Simulation summary

crystal & system & method & remark & mean initial-state O 1s binding-energy shift (relative to the same atoms without the defect) [eV] \\
\hline
non-crystalline InGaZnO$_{4}$ & 13 non-hydroxyl O atoms (those within 4 Å of the defect) at interstitial H (charge +1; as a hydroxyl; nearest metals Ga at 2.4 Å, Ga at 2.5 Å, Zn at 2.7 Å, Ga at 3.0 Å and Ga at 3.1 Å) & r²SCAN & not checked against measurements; a learned potential made the glass; without the cell's charged background, about 0.2 eV higher per unit of positive charge & 0.05 \\